Calculated properties

Ba2CuNiO4 (C2/m), -3% biaxial strain in the (001) plane
functional: hybrid DFT (HSE06)
cell volume per atom: 15.3 Å³/atom